Calculated properties

ZrMoN2 (P-3m1) (-1.5% biaxial strain in the (0001) plane) was studied in PET-OMAD-S (machine-learned potential), where its E_strained − E_unstrained equals 7.724 meV/atom and its average in-plane stress (tensile positive) equals -7.833 GPa.